trigonal Mg$_{3}$Cu$_{2}$Zn$_{2}$P$_{4}$ (P-3m1), $\mathrm{Au_{Zn}}$ center, sublattice concentration 1/8
functional: PBEsol
energy of substitution: 0.31 eV

1T-titanium(IV) selenide (P-3m1), $\mathrm{Fe_{Ti}}$ center, sublattice concentration 1/9
functional: N12
remark: doubtful: it includes the strain energy of another functional's geometry
energy of substitution: 2.68 eV

cubic RaSrHfSnO$_{6}$ (F-43m), $\mathrm{Ba_{Ra}}$ center, sublattice concentration 1/4
functional: PET-MAD-S 1.6 (machine-learned potential)
energy of substitution: -0.34 eV

rhombohedral ZrTaC$_{2}$ (R-3m), $\mathrm{Hf_{Zr}}$ center, sublattice concentration 1/8
functional: PBEsol
energy of substitution: -0.14 eV

TaHfS2Se2 (#12), P substitutional on S (P(S)), on 1 of 12 sublattice sites
functional: LDA
remark: doubtful: it includes the strain energy of another functional's geometry
energy of substitution: 1.73 eV

ZnTa2O6 (P42/mnm), Ni substituting for Zn, 1 in 4
functional: PBEsol
energy of substitution: 1.66 eV

trigonal K$_{2}$PdNiH$_{6}$ (P-3m1), $\mathrm{Cu_{Ni}}$ center, sublattice concentration 1/6
functional: LDA
remark: doubtful: it includes the strain energy of another functional's geometry
energy of substitution: 0.94 eV

Pt7Cu (Fm-3m), Sb substituting for Cu, 1 in 4
functional: PBEsol
remark: doubtful
energy of substitution: -0.40 eV

hexagonal Th$_{5}$Pb$_{4}$ (P6$_{3}$/mcm), $\mathrm{Bi_{Pb}}$ center (8-fold site), sublattice concentration 1/16
functional: HSE06
energy of substitution: -0.64 eV

TlSe-type InGaTe$_{2}$, $\mathrm{Pb_{In}}$ center, sublattice concentration 1/8
functional: SOGGA11
remark: doubtful: it relaxed to a cell whose proportions differ from the given one's by over 8%
energy of substitution: -0.14 eV

trigonal titanium disilicide (TiSi$_{2}$) (P3$_{2}$12), $\mathrm{Sn_{Ti}}$ center, sublattice concentration 1/9
functional: r2SCAN
energy of substitution: 4.39 eV

trigonal SrRh$_{2}$P$_{2}$ (P3$_{2}$21), $\mathrm{Ir_{Rh}}$ center (site 2 of 2), sublattice concentration 1/12
functional: HSE06
energy of substitution: 0.22 eV

cubic V$_{2}$W (Fd-3m), $\mathrm{Cr_{V}}$ center, sublattice concentration 1/16
functional: PBEsol
energy of substitution: 0.10 eV

hexagonal Mg$_{3}$Y$_{3}$CuSi$_{2}$ (P-62m), $\mathrm{Lu_{Y}}$ center, sublattice concentration 1/9
functional: MACE-MPA-0 (machine-learned potential)
energy of substitution: 0.17 eV

rhombohedral Zr$_{3}$NbO (R-3m), $\mathrm{F_{O}}$ center, sublattice concentration 1/7
functional: r2SCAN+D3(BJ)-ATM
energy of substitution: 2.38 eV

HfPdSn (P63mc), Sc substituting for Hf, 1 in 12
functional: PBEsol
energy of substitution: -0.71 eV

rhombohedral LaYGeSe (R3m), $\mathrm{Si_{Ge}}$ center, sublattice concentration 1/7
functional: r2SCAN
energy of substitution: 0.49 eV

orthorhombic Au$_{5}$Cu$_{3}$ (Cmmm), $\mathrm{Ni_{Au}}$ center (site 1 of 3), sublattice concentration 1/20
functional: HSE06
energy of substitution: 0.39 eV

cubic TiNi$_{7}$ (Fm-3m), $\mathrm{Hf_{Ti}}$ center, sublattice concentration 1/4
functional: SevenNet-l3i5 (machine-learned potential)
energy of substitution: -0.12 eV

stannite-type Cu$_{2}$ZnSiTe$_{4}$, $\mathrm{Se_{Cu}}$ center, sublattice concentration 1/10
functional: PET-OMat-S+D3(BJ) (machine-learned potential)
energy of substitution: 1.30 eV

orthorhombic La$_{2}$Ni$_{3}$IrGe$_{4}$ (Cmm2), $\mathrm{As_{Ge}}$ center (next to 2 Ir and 2 Ni), sublattice concentration 1/12
functional: optB88-vdW
remark: doubtful: it includes the strain energy of another functional's geometry
energy of substitution: -0.07 eV

tetragonal Rb$_{2}$KTeH (P4/mmm), $\mathrm{As_{Te}}$ center, sublattice concentration 1/8
functional: PBEsol
energy of substitution: 2.82 eV

rhombohedral Y$_{8}$AsP$_{3}$Te$_{4}$ (R-3m), $\mathrm{Lu_{Y}}$ center (next to 1 As, 2 P and 3 Te), sublattice concentration 1/16
functional: PET-OMat-S (machine-learned potential)
energy of substitution: 0.29 eV

rhombohedral Sn$_{3}$Ge$_{2}$SiN$_{8}$ (R3m), $\mathrm{C_{N}}$ center (site 1 of 4), sublattice concentration 1/32
functional: r2SCAN+D3(BJ)
energy of substitution: 3.54 eV

B1 strontia, $\mathrm{W_{Sr}}$ center, sublattice concentration 1/16
functional: r2SCAN
energy of substitution: 7.12 eV

tetragonal Y$_{2}$IrPt$_{3}$Al$_{4}$ (P-4m2), $\mathrm{Ga_{Al}}$ center (site 1 of 3), sublattice concentration 1/16
functional: r2SCAN
energy of substitution: 0.42 eV

cubic Ba$_{2}$SrSeO$_{6}$ (Fm-3m), $\mathrm{Br_{O}}$ center, sublattice concentration 1/24
functional: PBEsol
energy of substitution: 3.78 eV

monoclinic Sr$_{2}$Bi$_{2}$O$_{5}$ (P2$_{1}$/c), $\mathrm{Sb_{Bi}}$ center, sublattice concentration 1/8
functional: PBEsol
energy of substitution: -0.56 eV

monoclinic Ga$_{7}$As$_{2}$Sb$_{5}$ (Cm), $\mathrm{Ge_{Sb}}$ center (site 5 of 5), sublattice concentration 1/15
functional: PBEsol
energy of substitution: 0.38 eV

rhombohedral Ga$_{7}$P$_{3}$As$_{3}$Sb (R3m), $\mathrm{In_{Ga}}$ center (site 5 of 7), sublattice concentration 1/21
functional: r2SCAN+D3(BJ)-ATM+SOC
remark: doubtful: it includes the strain energy of another functional's geometry
energy of substitution: 0.18 eV

Ta$_{2}$GaC MAX phase, $\mathrm{Zn_{Ta}}$ center, sublattice concentration 1/16
functional: r2SCAN
remark: doubtful: it includes the strain energy of another functional's geometry
energy of substitution: 2.56 eV

trigonal MgHgZnSe$_{3}$ (P3m1), $\mathrm{In_{Hg}}$ center, sublattice concentration 1/4
functional: r2SCAN+D3(BJ)-ATM
energy of substitution: -0.07 eV